First-principles data

According to sX-LDA, cesium rubidium selenide (CsRbSe) (P4/nmm) (lattice fixed to that of CsKSe) has a calculated band gap of 2.62 eV.

At the DD-RSH-CAM level, ordered Sc₀.₂₅Ga₀.₅Al₀.₂₅N (P3m1) (-3% (0001) biaxial strain) shows a calculated band gap of 4.26 eV.

According to r²SCAN, sodium hydroselenide (P2₁/m) has a calculated band gap of 3.22 eV.

At the LDA level, CsKLiBi (R3m) shows a calculated band gap of 0.00 eV.